[PBE] NbTi3O8 in P2/m, biaxial ε∥ = +3%, (100) plane: energy relative to the unstrained structure = 15.91 meV per atom, mean in-plane stress σ∥ (positive = tensile) = 8.008 GPa
[PBE] In2Sc5N7 in I4/mmm, (110)-plane biaxial strain: +2%, cell clamped out of plane: energy relative to the unstrained structure = 11.66 meV per atom, mean in-plane stress σ∥ (positive = tensile) = 7.615 GPa
[rigid-ion Morse (force field)] Zn6MgO7 in Cm, biaxial ε∥ = +0.5%, (001) plane: energy relative to the unstrained structure = 0.219 meV per atom, mean in-plane stress σ∥ (positive = tensile) = 0.589 GPa
[r2SCAN+rVV10] Ga2TeSe in P63mc, -3% biaxial strain in the (0001) plane: energy relative to the unstrained structure = 17.82 meV per atom, mean in-plane stress σ∥ (positive = tensile) = -3.660 GPa
[MEAM (force field)] CoFe5Mn in Cm, (100)-plane biaxial strain: +1.5%, cell clamped out of plane: energy relative to the unstrained structure = 6.741 meV per atom, mean in-plane stress σ∥ (positive = tensile) = 5.902 GPa
[LDA] SnMoS4 in P-6m2, +0.75% biaxial strain in the (0001) plane: energy relative to the unstrained structure = 1.702 meV per atom, mean in-plane stress σ∥ (positive = tensile) = 1.863 GPa
[PET-OMAD-S (machine-learned potential)] FePdAs2Se2 in P21, +1.5% shear strain between [100] and [010]: energy relative to the unstrained structure = 0.812 meV per atom, tangential stress = 1.018 GPa
[PBEsol+D3(BJ)] Ba2ZnBi2 in Ibam, -3% biaxial strain in the (010) plane: energy relative to the unstrained structure = 20.22 meV per atom, mean in-plane stress σ∥ (positive = tensile) = -3.291 GPa
[PET-OMat-S (machine-learned potential)] CuNiCo in I4mm, biaxial ε∥ = -2%, (100) plane: energy relative to the unstrained structure = 9.352 meV per atom, mean in-plane stress σ∥ (positive = tensile) = -6.887 GPa
[PET-OMat-S (machine-learned potential)] NbTi2N3 in P-3m1, (0001)-plane biaxial strain: -1.5%, cell clamped out of plane: energy relative to the unstrained structure = 8.783 meV per atom, mean in-plane stress σ∥ (positive = tensile) = -9.726 GPa
[PET-OMat-S+D3(BJ) (machine-learned potential)] H12CuSnN2O6 in P-1, (100)-plane biaxial strain: +3%, cell clamped out of plane: energy relative to the unstrained structure = 3.522 meV per atom, mean in-plane stress σ∥ (positive = tensile) = 2.162 GPa
[PBEsol] SnCaNa2O4 in C2/m, (010)-plane biaxial strain: +1.6%, cell clamped out of plane: energy relative to the unstrained structure = 3.269 meV per atom, mean in-plane stress σ∥ (positive = tensile) = 2.694 GPa